First-principles data

## wurtzite GaN [P63mc], Mn on Ga's site next to O on N's site, in its lowest form at each charge
DFT-HSE06 results
remark: the pair may not be bound; not checked against measurements
lowest principal value of the force dipole tensor at defect charge q = +2, Fermi level at the top of the valence band (positive when it dilates the crystal): -4.0 eV
middle eigenvalue of the elastic dipole tensor, charge state +2, EF at the valence band maximum (positive for lattice expansion): 2.2 eV
P_max(q = +2, EF = E_VBM), largest eigenvalue of the elastic dipole tensor (positive = expansion): 8.2 eV

## zinc-blende gallium arsenide, complex of a gallium monovacancy and an interstitial hydrogen atom, ground-state configuration in each charge state
DFT-HSE06 results
remark: the spin is unsure
minimum principal component of the elastic dipole tensor for q = 0 (positive = expansive): -3.9 eV
middle principal value of the elastic dipole tensor Pij at q = 0 (positive = expands the crystal): -3.9 eV
largest principal value of the elastic dipole tensor in charge state 0 (positive for lattice expansion): 1.2 eV

## β-gallium oxide, complex of iron replacing gallium and germanium replacing gallium, ground-state configuration in each charge state
DFT-HSE06 results
remark: the pair may not be bound; the supercell may bias an open shell's anisotropy; not checked against measurements
lowest principal value of the force dipole tensor at defect charge q = +2, Fermi level at the top of the valence band (positive when it dilates the crystal): -3.7 eV
middle eigenvalue of the elastic dipole tensor, charge state +2, EF at the valence band maximum (positive for lattice expansion): -3.2 eV
P_max(q = +2, EF = E_VBM), largest eigenvalue of the elastic dipole tensor (positive = expansion): 2.8 eV

## zinc-blende AlAs [F-43m], Ti on Al's site, in its lowest form at each charge
DFT-r2SCAN results
remark: not checked against measurements
minimum principal component of the elastic dipole tensor for q = 0 (positive = expansive): 2.1 eV
middle principal value of the elastic dipole tensor Pij at q = 0 (positive = expands the crystal): 2.1 eV
largest principal value of the elastic dipole tensor in charge state 0 (positive for lattice expansion): 3.6 eV

## monoclinic zirconia, complex of nitrogen replacing oxygen and tantalum replacing zirconium, ground-state configuration in each charge state
DFT-HSE06 results
remark: not checked against measurements
minimum principal component of the elastic dipole tensor for q = 0 (positive = expansive): -5.8 eV
middle principal value of the elastic dipole tensor Pij at q = 0 (positive = expands the crystal): -3.7 eV
largest principal value of the elastic dipole tensor in charge state 0 (positive for lattice expansion): -2.7 eV

## rhombohedral lanthanum aluminate, complex of calcium replacing lanthanum and an interstitial hydrogen atom, ground-state configuration in each charge state
HSEsol results
remark: rough, as the host's stress is far from linear; the supercell may bias an open shell's anisotropy; not checked against measurements
lowest principal value of the force dipole tensor at defect charge q = +1, Fermi level at the top of the valence band (positive when it dilates the crystal): -1.6 eV
middle eigenvalue of the elastic dipole tensor, charge state +1, EF at the valence band maximum (positive for lattice expansion): 0.9 eV
P_max(q = +1, EF = E_VBM), largest eigenvalue of the elastic dipole tensor (positive = expansion): 7.5 eV

## alpha-alumina, complex of zinc replacing aluminum and zirconium replacing aluminum, ground-state configuration in each charge state
DFT-HSE06 results
remark: the supercell may bias an open shell's anisotropy; not checked against measurements
lowest principal value of the force dipole tensor at defect charge q = -1, Fermi level at the top of the valence band (positive when it dilates the crystal): 20.9 eV
middle eigenvalue of the elastic dipole tensor, charge state -1, EF at the valence band maximum (positive for lattice expansion): 31.4 eV
P_max(q = -1, EF = E_VBM), largest eigenvalue of the elastic dipole tensor (positive = expansion): 35.4 eV

## magnesium oxide [Fm3̄m], complex of aluminum replacing magnesium and gallium replacing magnesium, ground-state configuration in each charge state
DFT-HSE06 results
remark: not checked against measurements
minimum principal component of the elastic dipole tensor for q = 0 (positive = expansive): 7.7 eV
middle principal value of the elastic dipole tensor Pij at q = 0 (positive = expands the crystal): 10.1 eV
largest principal value of the elastic dipole tensor in charge state 0 (positive for lattice expansion): 13.3 eV

## o-hafnium oxide [Pca2₁], complex of magnesium replacing hafnium and magnesium replacing hafnium, ground-state configuration in each charge state
DFT-r2SCAN results
remark: not checked against measurements
lowest principal value of the force dipole tensor at defect charge q = -2, Fermi level at the top of the valence band (positive when it dilates the crystal): -2.8 eV
middle eigenvalue of the elastic dipole tensor, charge state -2, EF at the valence band maximum (positive for lattice expansion): 8.9 eV
P_max(q = -2, EF = E_VBM), largest eigenvalue of the elastic dipole tensor (positive = expansion): 13.2 eV

## cubic scandium oxide, interstitial hydrogen atom, in the lowest-energy configuration along its migration path
DFT-r2SCAN results
remark: a rival form or path lies close; not checked against measurements
lowest principal value of the force dipole tensor at defect charge q = -1, Fermi level at the top of the valence band (positive when it dilates the crystal): 2.4 eV
middle eigenvalue of the elastic dipole tensor, charge state -1, EF at the valence band maximum (positive for lattice expansion): 4.8 eV
P_max(q = -1, EF = E_VBM), largest eigenvalue of the elastic dipole tensor (positive = expansion): 4.8 eV

## cubic calcium fluoride, complex of titanium replacing calcium and a calcium monovacancy, in the lowest-energy configuration along its migration path
DFT-PBEsol results
remark: a rival form or path lies close; not checked against measurements
minimum principal component of the elastic dipole tensor for q = 0 (positive = expansive): 1.8 eV
middle principal value of the elastic dipole tensor Pij at q = 0 (positive = expands the crystal): 3.3 eV
largest principal value of the elastic dipole tensor in charge state 0 (positive for lattice expansion): 6.9 eV

## diamond cubic Si [Fd-3m], Bi on Si's site next to C on Si's site, in its lowest form at each charge
DFT-HSE06 results
lowest principal value of the force dipole tensor at defect charge q = +1, Fermi level at the top of the valence band (positive when it dilates the crystal): -5.7 eV
middle eigenvalue of the elastic dipole tensor, charge state +1, EF at the valence band maximum (positive for lattice expansion): -5.7 eV
P_max(q = +1, EF = E_VBM), largest eigenvalue of the elastic dipole tensor (positive = expansion): -3.0 eV